crystal & system & theory & remark & IR intensity per cell with the field normal to the surface [km/mol] \\
\hline
amorphous SiO₂ surface model (OH coverage = 4.1 nm⁻²) & band of the O-H stretch of hydrogen-bonded OH bonded to Hf (one mode per cell) at the reacting site before the step O-H* + O-Hf(OH)3* → (O)2Hf(OH)2* + H2O (earlier: HfCl4 binds at O-H and loses Cl as HCl, then H2O replaces the grafted group's Cl with OH, releasing HCl (three times)), 1.5 nm² cell & r2SCAN+rVV10 & not checked against measurements; one small patch, and a learned potential made the glass & 64 \\